Calculated properties

Formula & Space group & System & Method & Remark & Result & lab value \\
\hline
ordered Mg0.2Cd0.4Zn0.4Te & R3m & - & r2SCAN & - & mean electron effective mass 0.12 electron masses & - \\
ScGe2NbO8 & I-4 & neutral Nb-on-Ge antisite (site 2 of 2), 24-atom cell, from the pure elements & PBEsol & - & formation energy -2.19 eV & - \\
ordered Sn0.5Ge0.5Se0.5S0.5 & Amm2 & - & PET-OMAD-S (machine-learned potential) & - & volume 23.0 Å³ per atom & - \\
ordered Na0.5K0.5Cl & R-3m & neutral O interstitial, 28-atom cell & PBE & - & largest shift of a host atom 0.548 Å & - \\
zirconium nitride (ZrN) & P63/mmc & (10-10) facet, 5.5 Å film & PBE & - & work function 3.37 eV & ZrN (Fm-3m): work function = 3.9 eV \\
Sc2InAlN4 & P2/m & neutral In vacancy, 32-atom cell & PBEsol & doubtful & net spin moment of the cell 0.004 μB; largest spin moment on one atom 0.000 μB & - \\
InBi & P4/nmm & (001) surface, 19.6 Å film & PBEsol & - & surface energy 0.30 J/m² & - \\
MnNiSeTe & P3m1 & (11-20) surface, 5.8 Å film & PET-OMat-S (machine-learned potential) & - & surface energy 0.20 J/m² & - \\
ordered Na0.5Li0.5Ta0.5Nb0.5O3 & C2 & - & MACE-MPA-0 (machine-learned potential) & doubtful: the cell and its end members may not have kept one structure & energy of mixing from Li2TaNbO6 and Na2TaNbO6 in the C2 structure -2.689 meV/atom & - \\
hafnium tantalum carbide (Hf2TaC3) & P-3m1 & - & SevenNet-l3i5 (machine-learned potential) & - & elastic constant C44 185.3 GPa; Poisson's ratio (Hill average) 0.239; longitudinal speed of sound in a polycrystal 6.107 km/s; transverse speed of sound in a polycrystal 3.578 km/s; elastic Debye temperature 514.5 K & - \\
Mn6Se5Te & R32 & neutral Se vacancy (site 2 of 2), 24-atom cell, from the pure elements & r2SCAN & doubtful: it includes the strain energy of another functional's geometry & formation energy 4.28 eV & - \\
tin germanide (SnGe5) & P3m1 & - & r2SCAN & - & density of states within about 0.2 eV of the Fermi level 0.037 states/eV per atom & - \\